Q: What does DFT (LDA) give for NbV<sub>4</sub>Rh<sub>5</sub> (No. 123)?
A: The density of states within about 0.2 eV of the Fermi level is 1.087 states/eV per atom.

Task: estimate the DD-PBE0 result for SiO<sub>2</sub> (No. 230) (-1.5% biaxial strain parallel to (111)).
Answer: calculated band gap 10.62 eV
As measured, unstrained SiO2 (amorphous, fused silica) has a band gap of 9.0 eV (298 K).